DFT results

| Crystal | Symmetry | Case | Functional | Remark | Result |
|---|---|---|---|---|---|
| reaction Ru(acac)3* + O* → Ru(acac)2* + CH3C(O)2CHC(CH3)O* on Ru(10-11) | - | acac: acetylacetonate | harmonic transition-state theory on RPBE//rev-vdW-DF2 | close to its periodic image, so may depend on the cell's size; the barrier may be far too high, as the path may not begin at the reactant's lowest pose; only an estimate, as no saddle converged | base-10 logarithm of the per-site forward rate constant in s⁻¹ at 200 °C and unit coverages -10.2; base-10 logarithm of the per-site forward rate constant in s⁻¹ at 300 °C and unit coverages -5.9; base-10 logarithm of the per-site forward rate constant in s⁻¹ at 400 °C and unit coverages -2.8; log10(k_rev/s⁻¹) at 300 °C, per site at unit coverages -0.8 |
| Y3Ir | Pnma | r²SCAN geometry, c < a < b setting | r²SCAN | - | average Fermi velocity 1.94 ×10⁵ m/s |
| amorphous InGaZnO4 | - | O atom (bonded to 1 In, 1 Ga and 1 Zn at 1.86 to 2.16 Å), defect-free quenched configuration #7 | LAK on r2SCAN geometries | such values missed their lab check; a learned potential made the glass; the sign means little, as η is near 1 | nuclear quadrupole coupling constant C_Q of ¹⁷O -4.04 MHz |
| a-Si3N4 | - | one He atom, at one supercell's bottleneck, ringed by 4 Si and 4 N atoms and centred 1.75 Å from the nearest atom of the empty host, with a closest He–N contact of 1.98 Å | rev-vdW-DF2 on r2SCAN+rVV10 geometries | not checked against measurements; a learned potential made the glass | activation energy for permeation, from the gas phase to the top of the easiest path through the glass 2.22 eV; diffusion energy barrier ΔE_diff (top of the easiest pathway through the glass, with the lowest-energy site as zero) 2.12 eV |
| alpha-quartz SiO2 | P3221 | Fe interstitial, charge +2, spin 2, about C1 symmetry, nucleus: Si with 4 O at 1.60 to 1.68 Å, 3.6 Å from the atom with the most spin | HSE | the isotropic part lacks core polarization | ²⁹Si isotropic hyperfine coupling constant -1.20 MHz; axial spin-dipolar term b of the ²⁹Si A-tensor (A∥ = a_iso + 2b) -0.37 MHz |
| phase change Ta2Cl10 (solid) → Ta2Cl10 (gas) | - | molecular crystal in the C2/m structure, primitive cell of 3 formula units | r2SCAN-D4//rev-vdW-DF2 | the same calculation in rev-vdW-DF2 missed its lab check on differences between like compounds | static-lattice sublimation energy 93.0 kJ/mol; subl. enthalpy (298 K) 87.9 kJ/mol; D4 London dispersion contribution to the sublimation energy (no vibrations) 61.5 kJ/mol |
| Pt in place of one Co atom 1.9 Å below the ferromagnetic Co(0001) surface | - | - | BEEF-vdW on rescaled rev-vdW-DF2 geometries | the same calculation in rev-vdW-DF2 missed its lab check on pure metals | substitution energy of Pt for Co relative to solid Pt and ferromagnetic bulk Co 0.07 eV; E_segr from a like site at 4.0 Å depth to this site (negative if exothermic) 0.16 eV |
| (CF3)2CHOH(g) dissociating to CF3CHCF3(g) and OH(g) | - | parent molecule: hexafluoroisopropanol | CCSD(T)//ωB97X-D3(BJ) | not checked against measurements | BDE at 0 K 4.08 eV |
| Cl-capped silicon (100)-(2×1) surface, one Cl on each atom of the dimers | - | SnCl4 adsorbed, at a gas pressure of 10 Pa, in a 1.18 nm² simulation cell | transition-state theory on optB88-vdW//r2SCAN+rVV10 | not checked against measurements | log10 θ_eq of the intact molecule at 250 °C, neglecting reactions -8.7 |
| bare AlN(10-10) | - | N atom (bonded to 3 H, and to Al of the surface; donating an H bond to N) of intact adsorbed NH3, coverage 1.08 per nm² | r2SCAN on r2SCAN+rVV10 geometries | - | initial-state Bader charge of N (no core hole) -1.44 e; Bader charge on N in the core-hole state, including the charge of the hole -1.35 e; number of electrons gained by the adsorbate on core-hole formation from Bader analysis, which overestimates the charge transfer 0.22 |
| vacuum-separated HfO2 (100) slab containing 6 cation planes and constructed from the non-centrosymmetric orthorhombic structure (space group Pca2_1) | - | polar axis ∥ c, double-sided HCl adsorption at 1 per 25 Å² per face | r2SCAN on r2SCAN+rVV10 geometries | not checked against measurements | surface energy γ (mean of both faces, relative to the crystal and free HCl at 0 K) 0.7 J m⁻²; relative energy ΔE taking the bulk m-phase (P21/c) and isolated HCl at 0 K as zero 254.0 meV per cation; bulk energy of the parent phase with respect to monoclinic P21/c bulk 61.7 meV per cation; integral adsorption energy per HCl, starting from the uncovered film (negative for exothermic uptake) -1.529 eV |
| amorphous indium gallium oxide with an atomic In:Ga ratio of 1:1 | - | In atom (neighbours O at 2.01, 2.11, 2.14, 2.16, 2.29 and 2.45 Å; nearest metal Ga at 3.10 Å; 2.45 Å from the defect) at an O vacancy (charge +2; the missing O was bonded to 1 In and 2 Ga; nearest metals Ga at 1.9 Å, In at 2.5 Å, Ga at 2.7 Å, In at 3.4 Å and Ga at 3.5 Å) | r²SCAN | such values missed their lab check, which had only other elements; a learned potential made the glass; includes a lasting rearrangement of the glass; the sign means little, as η is near 1 | C_Q(¹¹⁵In) 288 MHz; EFG asymmetry parameter η 0.99 |
| tetragonal (P42/nmc) phase of Hf0.5Zr0.5O2 doped with Eu on 18.8% of cation sites, with 4.69% of the O sites vacant for charge compensation | - | fully relaxed Hf13Zr13Eu6O61 supercell, one special quasi-random structure | HSE | not checked against measurements; the tetragonal cell is distorted, and is tetragonal only on average; nearer to cubic than to tetragonal | ε_∞ (mean) 4.44 |
| the reaction Al(N(CH3)2)3Cl* → Al(N(CH3)2)2Cl* + N(CH3)2* on Al-terminated Al3Ti(110) | - | - | rev-vdW-DF2 | this method puts whole depositions too far uphill | reaction energy relative to isolated adsorbed species, without coadsorbate interactions -0.91 eV |
| Mg-for-Mo substitution in a freestanding 2H-phase MoTe2 monolayer | - | - | r2SCAN+rVV10 | not checked against measurements | formation energy for charge state q = 0, with μ_Mg from hexagonal close-packed Mg and μ_Mo from body-centered cubic Mo 2.03 eV |
| Σ9 (221)[1-10] symmetric tilt CSL boundary in a bicrystal of CsCl-type NiAl with oxygen in interstitial boundary sites | - | solute coverage of 1.35 nm⁻² | PBEsol + Landauer transport | the same calculation in r2SCAN missed its lab check on pure metals' clean boundaries; a lower structure may exist; may not be converged | solute-induced increase in specific grain boundary resistance 0.040 fΩ m²; specific resistance (resistance × area) 1.10 fΩ m²; mean reflection coefficient for electrons 54.0 %; G/A (Landauer) 0.4898 ×10¹⁵ S/m² |
| lone Au atom on a substrate-free pristine 1T-HfSe2 single layer | - | at the site where it adsorbs | r2SCAN+rVV10 | - | Bader charge of Au -0.24 e; shortest Au–Se interatomic distance 2.42 angstrom; shortest Au–Hf interatomic distance 2.73 angstrom |
| Mo | Im-3m | vacancy-trapped carbon | PBEsol on rescaled r2SCAN geometries | not checked against measurements | common logarithm of the vacancy content per matrix atom that puts half of the C in C–vacancy complexes at 100 °C -22.6; common logarithm of the vacancy content per matrix atom that puts half of the C in C–vacancy complexes at 400 °C -12.7; common logarithm of the vacancy content per matrix atom that puts half of the C in C–vacancy complexes at 800 °C -8.1 |
| single Re atom on free-standing graphene with a six-atom vacancy (one ring removed) whose 6 edge atoms are each terminated by one F | - | - | r2SCAN+rVV10 | this method missed its lab check; a second code binds it more weakly | transition-state energy relative to the isolated atom, for passage through the sheet 0.30 eV |
| tetragonal (P42/nmc) Hf0.5Zr0.5O2 with Er on 12.5% of the cation sites and compensating vacancies on 3.12% of the O sites | - | stress-free, one quasi-random Hf14Zr14Er4O62 cell | HSE | not checked against measurements; the tetragonal cell is distorted, and is tetragonal only on average | pseudocubic short-axis length 5.114 angstrom; intermediate-length cell edge in the pseudocubic setting 5.128 angstrom; longest edge of the pseudocubic cell 5.139 angstrom |
| amorphous Al2O3 with 7.2 OH per nm² | - | dicarbonyl(methylcyclopentadienyl)(nitrosyl)molybdenum adsorbed on a full inhibitor layer of acetylacetone (enol) (bound by Hacac + OH* → C5H7O2* + H2O; 3.6 per nm²), 1.11 nm² cell | r2SCAN+rVV10 | one patch of a glass that a learned potential made; the slab has a lower form | shortest distance from the molecule's C to an inhibitor's H 2.68 angstrom; Δz of the precursor's Mo from the undisturbed layer's top heavy atom, positive above it 2.4 angstrom; net charge of the adsorbed molecule by Bader charge analysis -0.01 e |
| O dangling bond (backed by one Si) with added H near the interface of SiO2 on Si(001) | - | at a depth of 4.0 Å in amorphous SiO2 from interface 1 | r²SCAN | one site in one model; a lower structure may be missing; the defect moves or rebonds away from this site; the same calculation in HSE06 missed its lab check | binding energy (positive if bound) relative to interstitial H 2.3 Å into the amorphous SiO2 (Fermi level at the CBM of Si) 2.34 eV |
| a (001) superlattice of anatase TiO2 and SiO2 | - | 2 and 2 cation planes in turn, stress-free, space group P21/m, the ideal anatase cell's axes a ≤ b | GGA-PBEsol | the same calculation in PBEsol on the r2SCAN+rVV10 structure missed its lab check | ion-clamped dielectric constant in the a direction 5.06; optical dielectric constant along the b axis 4.91; high-frequency dielectric constant along c 4.74 |
| interstitial Cl in amorphous In-Ga-Zn-O with an In:Ga:Zn atomic ratio of 2:2:1 | - | at a site hosting a chloride anion at q = -1, Cl coordinated to Zn (2.40 Å) and In (2.54 Å), E_F = E_C, ½Cl2 reference | DD-PBE0 | a learned potential made the glass; not checked against measurements; one site in one model; includes a lasting rearrangement of the glass | E_form, charge state -1 -0.90 eV |
| SiGe (F-43m) with Sb on 6.25% of the Ge sites (1.5×10²¹ cm⁻³) | - | ordered alloy, periodic array of neutral dopants, at the undoped r2SCAN lattice, no spin-orbit coupling | TASK on r2SCAN geometries | the same calculation in HSE06 missed its lab check; the sampled k-points may miss some valleys | m*_opt (undoped host + jellium, same electron concentration) 0.380 mₑ; unscreened Drude plasma energy with the dopants replaced by jellium at the same free-electron density 2.31 eV |
| organosilicate glass (SiCOH) with 25% of its bridges as Si-CH2-Si (Si32C16O48H32 model) | - | one Kr atom | r2SCAN on r2SCAN+rVV10 geometries | not checked against measurements; the glass is a bond-switching model | incorporation energy at the lowest-energy site (relative to the isolated gas species, negative if bound, median of 5 supercells) -0.07 eV |
| Ge/Ti co-substituted Hf0.5Zr0.5O2 (monoclinic, P21/c) with cation fractions of 3.12% and 3.12%, respectively | - | fully relaxed Hf15Zr15GeTiO64 supercell, one special quasi-random structure | r2SCAN+rVV10 | - | mean Z* of Ge 4.45 e; mean Z* of Hf 5.18 e; mean Z* of Zr 5.27 e; mean Z* of Ti 5.14 e; mean Z* of O -2.60 e |
| the gas-phase reaction BH3 + NH3 → BH2(NH2) + H2 | - | - | ωB97M(2)//PBE0-D3(BJ) | not checked against measurements | reaction enthalpy at 298 K -138.7 kJ/mol |
| clean germanium (100) surface with p(2×2) ordering of buckled dimers | - | AsH3 adsorbed, simulation cell cross-section 1.28 nm² | transition-state theory on r2SCAN+rVV10 | - | Arrhenius E_a for molecular desorption at 250 °C 0.70 eV; log10 of the pre-exponential factor for molecular desorption in s⁻¹ at 250 °C 15.2; log10(k_des/s⁻¹) for molecular desorption at 150 °C 6.8; log10(k_des/s⁻¹) for molecular desorption at 250 °C 8.5; log10(k_des/s⁻¹) for molecular desorption at 350 °C 9.5; log10(k_des/s⁻¹) for molecular desorption at 450 °C 10.3 |
| SiH2I2 + HI → SiHI3 + H2 protolysis transition state in the gas phase | - | on the singlet surface | ωB97X-D3(BJ) | - | forming-bond distance r(H–H) 0.90 angstrom; Mayer bond order of the nascent H–H bond 0.45 |
| gas-phase dissociative electron attachment e⁻ + SiEt2Cl2 → SiEt2Cl⁻ + Cl | - | - | PBE0-D3(BJ)//ωB97X-D3(BJ) | not checked against measurements | thermochemical threshold E_th(0 K) 3.40 eV |